Formula; System; Theory; Remark; ETS(covered) − ETS(clean), both relative to the gas phase [eV]
reaction Ti(N(CH3)2)3(Cp)* → Ti(cyclo[CCHCHCHCH])(N(CH3)2)3* + H* on Si-terminated C54-TiSi2(111) precovered with 13.2 H per nm²; lateral cell area: 1.82 nm²; RPBE//rev-vdW-DF2; "the layer has a lower arrangement that the search missed; the surface itself rearranges; counts from the reactant's rearranged layer; the top may be too high, as its layer is in a higher form than the reactant's; the search may have missed a lower arrangement of the layer; may include a further rebuilding of the surface; the clean surface was searched harder than the layer; it binds differently on the clean surface"; 1.08